Simulation summary

At the rev-vdW-DF2 level, H₂O* → OH* + H* on Ru(0001) already carrying 2.0 × 10¹⁴ CH₂CHCHCH₂/cm² (1.02 nm² of surface per periodic cell) shows a stretched O-H bond length in the TS geometry (bond breaking) of 1.42 Å, a ν‡ (magnitude of the imaginary frequency, fixed slab) of 1133 cm-1, a q_Bader(ads) at the TS of -0.40 e and a ΔE_ZPE‡ for the forward reaction of -0.19 eV.